Simulation summary

HSE06@PBE gives Cd2Bi2S4IBr [Cm] (+3.6% biaxial strain in the (001) plane, other dimensions held) a calculated band gap of 2.34 eV. DFT (LDA) predicts that PtMn$_3$ [No. 194] has a lattice constant a of 5.115 Å, a lattice constant c of 3.964 Å, a density of 13.31 g/cm³, a mean distance to the nearest neighbour of 2.380 Å, a shortest distance from Mn to its first shell of neighbours of 2.322 Å and a longest distance from Mn to its first shell of neighbours of 2.793 Å. SevenNet-0 (machine-learned potential) gives Zr2CO [Imma] a shear modulus (Hill average) of 84.80 GPa, a Young's modulus (Hill average) of 225.5 GPa, a highest zone-centre vibration of the computed cell of 550.0 cm⁻¹ and an energy relative to the R-3m order of 53.28 meV/atom. PBE+D3(BJ) predicts that Hf$_4$SSe$_6$Te [No. 156] (-1.5% [1-100] uniaxial strain) has a density of states within about 0.4 eV of the Fermi level of 0.148 states/eV per atom, an energy relative to the unstrained cell of 1.819 meV/atom and a uniaxial stress, positive in tension of -1.632 GPa. DFT (PBEsol) predicts that AlInN$_2$ [No. 156] (remark: doubtful) has a mean electronic relative permittivity of 6.358. HSE06@PBE predicts that beta-SnF2 [P212121] (-1% uniaxial strain along [100]) has a calculated band gap of 4.26 eV. DFT (PBEsol) gives Sr$_2$AsVO$_6$ [No. 123] (same cell size and shape as Sr$_2$SbVO$_6$) a mean distance to the nearest neighbour of 2.126 Å and a mean distance from the As site to its 6 nearest neighbours of 2.014 Å. DFT (r2SCAN) predicts that GeScInTe$_4$ [No. 160] (remark: doubtful: it includes the strain energy of another functional's geometry) has a formation energy of -0.61 eV/atom. DFT (PBE) gives Ge$_2$BiSbTe$_5$ [No. 1] (33% unlike-species pairs, P1 ordering) a density of 6.263 g/cm³, a mean distance to the nearest neighbour of 2.865 Å, a lattice constant a of 7.530 Å, a lattice constant b of 7.698 Å and a lattice constant c of 11.44 Å. PBE+U predicts that MoTiSr$_2$O$_6$ [No. 123] has a density of states within about 0.2 eV of the Fermi level of 0.216 states/eV per atom. PET-OMat-S+D3(BJ) (machine-learned potential) predicts that LaKNBr [No. 160] has a shear modulus (Hill average) of 20.83 GPa, a Young's modulus (Hill average) of 54.15 GPa, an elastic constant C11 of 82.54 GPa, an elastic constant C12 of 40.81 GPa, an elastic constant C13 of 23.59 GPa and an elastic constant C33 of 69.63 GPa. MACE-MPA-0 (machine-learned potential) predicts that InGaPAs [P3m1] (-2.4% biaxial strain in the (0001) plane, other dimensions held) has a lowest optical phonon at the zone centre (negative if imaginary) of 57.28 cm⁻¹.